First-principles data

- AcCl2F [P6_3/mmc, No. 194]: PBE0 bandgap calculated with the PBE0 hybrid functional 6.80 eV
- Cs2MnCrO4 [I-4, No. 82]: PBE0 bandgap calculated with the PBE0 hybrid functional 4.28 eV
- Rb4RhO4 [I4/m, No. 87]: PBE0 bandgap calculated with the PBE0 hybrid functional 3.29 eV
- calcite-type AlBO3: PBE0 bandgap calculated with the PBE0 hybrid functional 8.73 eV
- Ni7O8 [Fm-3m, No. 225]: PBE0 bandgap calculated with the PBE0 hybrid functional 3.26 eV